Computed values

Crystal; Symmetry; Method; Speed of sound (longitudinal, polycrystalline) [km s⁻¹]; Isotropic aggregate V_S [km s⁻¹]; Θ_D (elastic) [K]
LiTiRhSi; F-43m; PET-OMAD-S+D3(BJ) (machine-learned potential); 6.679; 3.614; 517.9